Task: estimate the r2SCAN+rVV10 result for Sb₂Te₃ (space group R-3m, #166) (tetradymite structure, in tension along [10-10], other stresses relaxed) (remark: past the first instability in r2SCAN+rVV10).
Answer: gap between the layers (at 20% tensile strain) 2.408 Å, gap between the layers (at 22.5% tensile strain) 2.338 Å, gap between the layers (at 23.5% tensile strain) 2.332 Å, gap between the layers (at 25% tensile strain) 2.318 Å and gap between the layers (at 27.5% tensile strain) 2.305 Å